Q: What does rev-vdW-DF2 give for the reaction Al(N(CH3)2)2(Me-amd)* → Al(N(CH3)2)2* + Me-amd* on Al/Ru-terminated RuAl(110) (Me-amd: N,N'-dimethylacetamidinate) (remark: this method puts whole depositions too far uphill)?
A: The Δ_rE for separately adsorbed species is -0.19 eV.

Task: estimate the r²SCAN ΔSCF on r²SCAN+rVV10 geometries result for a Cl atom (in Cl3Si; bonded to Si; one of 2 alike) of reacted SiCl4 (split into Cl3Si (on S and Zn) and Cl (on Zn)) on bare zinc-blende ZnS(110) (0.82 nm⁻² coverage) (remark: its lab check passed, but had no case like this; other products may be lower).
Answer: Cl 2p3/2 BE (vs. E_vac of the adsorbate-free surface, one-point calibration to experiment) 205.09 eV

Task: estimate the PBEsol on r²SCAN geometries result for Ti on Ta's site in amorphous Ta50N32O18 (mean over sites) (remark: not checked against measurements; a learned potential made the glass; sites were chosen for an easy hop of the host's atom).
Answer: dopant–vacancy pair binding energy, adjacent Ta vacancy, positive if attractive -0.03 eV and ΔQ relative to Ta self-diffusion (ΔE_m − E_b, vacancy mechanism, E_b > 0 for attraction) -0.28 eV

Task: estimate the r²SCAN+rVV10 result for the ligand transfer O* + TiF4 → O-TiF3* + F*, which hands F to a top Al atom (originally bonded to 3 O) on amorphous Al2O3 at zero adsorbate coverage (1.11 nm² supercell) (remark: includes a rearrangement of the surface; one patch of a glass that a learned potential made).
Answer: ZPVE correction to ΔE_rxn (product relative to separated reactants) 0.03 eV

Q: What does r²SCAN+rVV10 with HSE06 band edges give for H on Sb's site in Al2SbAs (P-4m2) (an ordered alloy) (remark: a charge may not be stable)?
A: The highest stable charge state is 2 e and the lower end of the stable charge-state range is 0.00 e.

Q: What does HISS give for an oxygen vacancy close to the interface between amorphous Al2O3 and (-201) β-Ga2O3 (1.4 Å into the amorphous Al2O3 from interface 1, at a site bonded to 3 Al, Fermi level at the VBM of β-Ga2O3, against O2 molecules) (remark: one site in one model; not checked against measurements)?
A: The formation energy (q = +1) is 3.06 eV and the formation energy (q = 0) is 7.40 eV.

Task: estimate the r²SCAN+rVV10 result for GaN(10-10):F,H (one F per top Ga, one H per top N) with 4.1 N nm⁻² each swapped for 3 F (0.99 nm² supercell) (remark: from a provisional projection).
Answer: ICOHP_avg(F–Ga) for introduced F bound to 3 Ga (the highest of them more than 0.6 Å above that F) -3.00 eV and avg. F-Ga ICOBI bond order (added F bonded to 3 Ga, ≥1 of them over 0.6 Å above it) 0.26

Q: What does HSE give for a Sr–vacancy defect pair (Sr_Hf–V_O) in HfZrO4 (HZO) (No. 7) (polar orthorhombic phase, Hf and Zr in alternate (001) planes, charge +1, spin 1/2, on the O site with 2 Hf and 1 Zr at a mean 2.11 Å, about C1 symmetry, nucleus: O with 2 Hf at 2.11 to 2.18 Å, 1 O at 2.20 Å and 1 Zr at 2.21 Å, 2.2 Å from the atom with the most spin) (remark: this charge is never the stable one)?
A: The integrated p spin density inside the atomic PAW sphere is 0.409 electrons.

Q: What does ωB97M-V/SMD//B3LYP-D4 give for the oxidative attack of H2SO5 on the Ge–Si bond of the Ge(SiH3)2(OH)–SiH3 cluster model of SiGe in water (one-step oxidation mechanism, with 3 additional explicit waters, etchant as a preformed complex at 1 M) (remark: this method missed its lab check; the change with temperature is unreliable; ωB97M-V's barriers for Ge and SiGe are far above those from measured etch rates)?
A: The ΔG‡(80 °C, largest rise from reactants or any earlier minimum) is 88.0 kJ mol⁻¹, the log₁₀(k_TST/s⁻¹) per bond (80 °C, [preassociated etchant] = 1 M) is -0.2, the ΔG‡(130 °C, largest rise from reactants or any earlier minimum) is 97.8 kJ mol⁻¹ and the log₁₀(k_TST/s⁻¹) per bond (130 °C, [preassociated etchant] = 1 M) is 0.3.

Task: estimate the HSE06 + one-dimensional multiphonon theory result for an In–Sn defect pair (In_Si–Sn_Si) in Si (silicon) (total spin moment of 1 μB in the 0 charge state and 0 μB in the -1 charge state) (remark: the pair isn't bound at some charges; from an extrapolated curve; other routes probably dominate; such values missed their lab check badly, and real capture can be far faster).
Answer: direct NMP hole capture cross section, 450 K, charge state -1 1.7e-14 cm², direct multiphonon hole capture coefficient at 300 K for the defect in charge state -1 1.5e-07 cm³/s and E_a of the hole-capture cross-section σ_p(T) around 300 K (initial charge state q = -1) 0.04 eV

Task: estimate the HSE result for a Si vacancy near the interface of SiO2 on 4H-SiC(1-100) (0.2 Å into the 4H-SiC from interface 2, at a site bonded to 3 C + 1 O) (remark: one site in one model; the defect moves or rebonds away from this site; this method missed its lab check).
Answer: vertical +1 → 0 trap level referenced to the VBM of 4H-SiC 2.20 eV, E_rel (q: +1 → 0, after the vertical transition) 0.46 eV, vertical 0 → +1 trap level referenced to the VBM of 4H-SiC 1.12 eV, E_rel (q: 0 → +1, after the vertical transition) 0.61 eV and 1D configuration coordinate offset ΔQ, charge states +1/0 2.3 amu^½ Å

Task: estimate the r²SCAN result for one Ar atom captured by the O monovacancy in RuO2 (ruthenium(IV) oxide) (No. 136) (remark: not checked against measurements; run without spin, though r2SCAN would give the crystal moments; the small cell strains the interstitial, raising its energy).
Answer: log10 of the vacancy concentration per host atom required to trap 50% of the Ar at 100 °C -76.3, log10 of the vacancy concentration per host atom required to trap 50% of the Ar at 400 °C -42.3 and log10 of the vacancy concentration per host atom required to trap 50% of the Ar at 800 °C -26.6

Q: What does HSE06 ΔSCF on r²SCAN geometries give for B on C's site next to Ge on Si's site in 4H-SiC (P63mc) (4H polytype, charge -1, on the C site with 4 Si at 1.89 Å and the Si site with 4 C at 1.89 to 1.90 Å, atom: Si with 1 B at 1.90 Å and 3 C at 1.90 to 1.91 Å, 1.9 Å from the defect) (remark: such values missed their lab check; the frozen core may make Si's shifts 10 to 20% too large)?
A: The ΔE_B(Si 2p) relative to the same site in the perfect lattice is -1.19 eV and the Si 2p core-level shift with respect to the site-averaged pristine bulk value is -1.17 eV.

Task: estimate the HSE06 on r²SCAN+rVV10 geometries result for tetragonal (P42/nmc) ZrO2 with C on 1.56% of the anion sites and compensating vacancies on 1.56% of the O sites (stress-free, Zr32CO62 cell) (remark: the same calculation in r2SCAN+rVV10 missed its lab check).
Answer: energy above the polar orthorhombic phase (Pca2_1) 9.4 meV per formula unit

Task: estimate the PBE0-D3(BJ) on r²SCAN+rVV10 geometries result for the reaction Si-N + H2 → Si-H + H-N of one molecule with one Si-N bond in a-Hf2Si2O5N2 (at one 1.68 Å bond picked for a low transition state, with the attacked Si bonded to 2 O and 2 N, and the leaving N to 2 Si and 1 Hf at angles of 121° and 128° to the bond) (remark: a learned potential made the glass; the attacked bond doesn't fully break).
Answer: calculated zone-centre energy gap of the cell at the reaction's saddle point 5.41 eV and calculated zone-centre energy gap of the cell at the product geometry 5.19 eV

Task: estimate the RPBE result for Mn occupying a Ni site at the coincidence-site-lattice Σ7 (321)[-111] symmetric tilt boundary in CsCl-type NiAl (areal solute density 1/0.92 nm⁻²) (remark: not checked against measurements).
Answer: Rice-Wang change in work of separation per solute atom, solute left in its as-cleaved position (negative if embrittling) 0.11 eV

Q: What does ωB97M(2) with measured sublimation enthalpies and rev-vdW-DF2's formation energy of the solid give for the net deposition reaction Ti(C6H6)2 (g) + 4 SiH2I2 (g) -> TiSi2 (s) + 2 C6H6 (g) + 2 SiI4 (g) + 4 H2 (g) (remark: the same calculation in ωB97M-V missed its lab check)?
A: The ΔH_rxn(298 K) is -2.04 eV.

Task: estimate the RPBE ΔSCF on r²SCAN+rVV10 geometries result for a C atom (bonded to 3 H and O; one of 4 alike) of intact adsorbed Ti(OMe)4 on bare NiSi(010), in the setting Pnma, whose b is the shortest axis (coverage 0.89 per nm²) (remark: its lab check passed, but had no case like this; the thin slab distorts; the surface is metastable, as it has a lower form; partly dissociated, with a bond stretched by over 18%).
Answer: BE(C 1s) relative to the Fermi edge with single-line experimental calibration 286.74 eV

Task: estimate the HSE06 (relaxed in HSE06) result for an O vacancy in amorphous In-Sc oxide (In:Sc = 5:1) (mean over sites, Fermi level at the conduction band minimum, against ½O2) (remark: a learned potential made the glass; not checked against measurements; at some sites another trap is over 1 eV lower).
Answer: defect formation energy, q = 0 3.58 eV

Task: estimate the DD-PBE0 on HSE06 geometries result for Ta on Ga's site in zinc-blende GaP (F-43m) (charge 0, spin 1, about Td symmetry, nucleus: Ga with 4 P at 2.35 to 2.37 Å, 3.89 Å from the atom with the most spin, mean of 12 alike).
Answer: net unpaired spin inside the atomic Voronoi polyhedron 0.024 electrons

Task: estimate the PBEsol (partly with r²SCAN force constants) + T-matrix and Boltzmann transport result for interstitial N in wurtzite ZnO (P63mc) (charge +1, 2 unpaired electrons, no free-carrier scattering, 1e20 defects/cm³, averaged over directions) (remark: the same calculation in r2SCAN missed its lab check on dopants that give free carriers; the defect's scattering is probably a little low; leaves out scattering by the defect's spin or reorientation; from a small supercell, whose images affect the defect strongly).
Answer: lattice thermal conductivity at 300 K with a boundary scattering length of 20 nm 8.77 W/mK, lattice thermal conductivity at 300 K with a boundary scattering length of 100 nm 16.0 W/mK and lattice thermal conductivity at 300 K with a boundary scattering length of 1000 nm 25.7 W/mK

Q: What does r²SCAN molecular dynamics give for the antimony recoil atom in Sb2Te3 (antimony(III) telluride) (tetradymite structure, PKA bonded to 6 Te, 140-atom supercell at 0 K, r2SCAN+rVV10 lattice, recoil along [-0.84 1 -0.16 -0.28], 14° from the nearest bond direction, impact parameter 0.8 Å with the Te atom 3.1 Å ahead) (remark: not checked against measurements; from the kinematics of one head-on collision with a free atom)?
A: The lowest Xe ion impact energy that can deliver the threshold recoil for any residual damage is 10.4 eV and the threshold electron energy for any lasting knock-on damage is 411 keV.

Q: What does r²SCAN+rVV10 give for layered hexagonal (held flat) AlN with Mg on 8.33% of the cation sites and Hf on 8.33% of the cation sites (clamped to the wurtzite phase's (0001) plane at -3% biaxial strain, one quasi-random Al40Mg4Hf4N48 cell) (remark: the same calculation in HSE06 missed its lab check)?
A: The calculated band gap (counting any defect levels) is 2.5 eV.

Q: What does PBEsol + defect scattering theory give for a C–vacancy defect pair (C_i–V_Al) in Al3Lu (No. 221) (remark: not checked against measurements)?
A: The Δρ_0/c in the dilute limit is 17.8 μΩ cm per at.%.